{"formula": "methylated amorphous SiO2 as a model for SiOCH, with 2.8 Si–CH3 nm⁻² and 1.4 OH nm⁻²", "case": "reaction O-H* + APTES → O-Si(OEt)2(C3H8N)* + EtOH (APTES = (3-aminopropyl)triethoxysilane), at a gas pressure of 10 Pa, in a 1.45 nm² simulation cell", "xc": "transition-state theory on optB88-vdW//r²SCAN+rVV10", "remark": "r2SCAN+rVV10 missed its lab check on sticking probabilities; one patch of a glass that a learned potential made; the slab may have a lower form", "Arrhenius activation energy referenced to the adsorbed state at 250 °C [eV]": 1.13, "log10 of the first-order rate constant for reaction of the adsorbed species, in s⁻¹, at 250 °C": 0.3, "base-10 logarithm of the reverse rate coefficient in s⁻¹ at 250 °C": 3.4, "log10 of the probability of reaction per gas-surface collision at 250 °C": -5.9}
{"formula": "amorphous Al2O3 with 7.2 OH/nm²", "case": "reaction O-H* + MoO2Cl2 → O-MoO2Cl* + HCl at a full inhibitor layer of benzotriazole (bound by benzotriazole + OH* → C6H4N3* + H2O; 3.6 per nm²), at a gas pressure of 10 Pa, in a 1.11 nm² simulation cell", "xc": "transition-state theory on rev-vdW-DF2//r²SCAN+rVV10", "remark": "not checked against measurements; one patch of a glass that a learned potential made; the slab has a lower form; with estimated vibrations", "Arrhenius activation energy referenced to the adsorbed state at 400 °C [eV]": 1.43, "log10 of the first-order rate constant for reaction of the adsorbed species, in s⁻¹, at 400 °C": 0.6, "base-10 logarithm of the reverse rate coefficient in s⁻¹ at 400 °C": 9.2, "Arrhenius activation energy of the gaseous product's desorption step, 400 °C [eV]": 0.44, "log10 of the rate coefficient for desorption of the gaseous product in s⁻¹ at 400 °C": 12.8, "log10 of the probability of reaction per gas-surface collision at 400 °C": -13.8}
{"formula": "amorphous HfO2 with 6.7 OH/nm²", "case": "reaction O-H* + Ru(tmm)(CO)3 → O-Ru(CO)3(tmm·H)* (Ru(tmm)(CO)3 = tricarbonyl(trimethylenemethane)ruthenium) at a full inhibitor layer of (dimethylamino)trimethylsilane (bound by SiMe3(NMe2) + H* → SiC3H9* + C2H7N; 2.5 per nm²), at a gas pressure of 10 Pa, in a 1.19 nm² simulation cell", "xc": "transition-state theory on HSE06-D3(BJ)//r²SCAN+rVV10", "remark": "not checked against measurements; from a constrained structure, not a true saddle; one patch of a glass that a learned potential made; with estimated vibrations", "Arrhenius activation energy referenced to the adsorbed state at 250 °C [eV]": 2.25, "log10 of the first-order rate constant for reaction of the adsorbed species, in s⁻¹, at 250 °C": -9.8, "base-10 logarithm of the reverse rate coefficient in s⁻¹ at 250 °C": 3.7, "log₁₀ of the forward reaction rate per surface site (s⁻¹) at 250 °C, back reaction ignored": -16.8}
{"formula": "TiN(100) (clean surface)", "case": "reaction [C2H5O]* + Ru(PhEt)(Et-chd) → [C2H5O]Ru(PhEt)* + Et-chd (Ru(PhEt)(Et-chd) = (1-ethyl-1,4-cyclohexadiene)(ethylbenzene)ruthenium) at a full inhibitor layer of ethanol (bound by EtOH → C2H5O* + ½ H2; 6.7 per nm²), at a gas pressure of 10 Pa, in a 1.78 nm² simulation cell", "xc": "transition-state theory on rev-vdW-DF2//r²SCAN+rVV10", "remark": "not checked against measurements; from a constrained structure, not a true saddle; its electronic state is in doubt; with estimated vibrations", "Arrhenius activation energy referenced to the adsorbed state at 250 °C [eV]": 6.09, "log10 of the first-order rate constant for reaction of the adsorbed species, in s⁻¹, at 250 °C": -44.8}
{"formula": "bare Cu(111)", "case": "reaction Ru(chd)(CO)3 → RuC8H7O2* + H* + CO* (in which further bonds part too; Ru(chd)(CO)3 = tricarbonyl(1,3-cyclohexadiene)ruthenium), 0.88 nm² cell, gas at 10 Pa", "xc": "transition-state theory on r²SCAN+rVV10", "remark": "this method missed its lab check on sticking probabilities; a lower, reacted state exists; with estimated vibrations", "Arrhenius activation energy referenced to the adsorbed state at 250 °C [eV]": 1.09, "log10(A / s⁻¹) for the reaction from the adsorbed state at 250 °C": 14.4, "log10 of the first-order rate constant for reaction of the adsorbed species, in s⁻¹, at 250 °C": 4.0, "log10 of the probability of reaction per gas-surface collision at 250 °C": -3.8}
{"formula": "amorphous Si3N4 with 4.3 NH2 and 4.3 NH per nm²", "case": "reaction N-H* + Hf(NMe2)4 → N-Hf(NMe2)3* + HNMe2 (Hf(NMe2)4 = tetrakis(dimethylamido)hafnium) at a full inhibitor layer of acetic acid (bound by AcOH + NH2* → C2H3O2* + NH3; 4.3 per nm²), 1.16 nm² cell, gas at 10 Pa", "xc": "transition-state theory on HSE06-D3(BJ)//r²SCAN+rVV10", "remark": "not checked against measurements; its edge-sharing tetrahedra may be unusually reactive; one patch of a glass that a learned potential made; the slab has a lower form; with estimated vibrations", "Arrhenius activation energy referenced to the adsorbed state at 250 °C [eV]": 1.47, "log10 of the first-order rate constant for reaction of the adsorbed species, in s⁻¹, at 250 °C": -5.0, "base-10 logarithm of the reverse rate coefficient in s⁻¹ at 250 °C": 9.5, "log10 of the probability of reaction per gas-surface collision at 250 °C": -17.3}
{"formula": "amorphous Ta2O5 with 4.7 OH/nm²", "case": "reaction O-[C3H9Si]* + MoCl5 → O-MoCl4* + [C3H9Si]Cl at a full inhibitor layer of (dimethylamino)trimethylsilane (bound by SiMe3(NMe2) + H* → SiC3H9* + C2H7N; 3.9 per nm²), at a gas pressure of 10 Pa, in a 1.27 nm² simulation cell", "xc": "transition-state theory on rev-vdW-DF2//r²SCAN+rVV10", "remark": "not checked against measurements; a higher saddle may lie on the way; an unconfirmed saddle; one patch of a glass that a learned potential made; other bonds change too; the slab has a lower form; with estimated vibrations", "Arrhenius activation energy referenced to the adsorbed state at 400 °C [eV]": 2.99, "log10 of the first-order rate constant for reaction of the adsorbed species, in s⁻¹, at 400 °C": -9.6, "base-10 logarithm of the reverse rate coefficient in s⁻¹ at 400 °C": 6.8, "log10 of the probability of reaction per gas-surface collision at 400 °C": -23.6}
{"formula": "Ru (0001), bare", "case": "reaction Hf(NMe2)4 → C8H23HfN4* + H* (by C-H scission; Hf(NMe2)4 = tetrakis(dimethylamido)hafnium) at a full inhibitor layer of C6H6 (bound by C6H6 → C6H6*; 2.5 per nm²), less one molecule per cell,, at a gas pressure of 10 Pa, in a 1.57 nm² simulation cell", "xc": "transition-state theory on rev-vdW-DF2//r²SCAN+rVV10", "remark": "not checked against measurements; an unconfirmed saddle; the inhibitors move aside, over an unknown barrier; with estimated vibrations", "Arrhenius activation energy referenced to the adsorbed state at 250 °C [eV]": 0.55, "log10 of the first-order rate constant for reaction of the adsorbed species, in s⁻¹, at 250 °C": 7.8, "log10 of the probability of reaction per gas-surface collision at 250 °C": -8.5}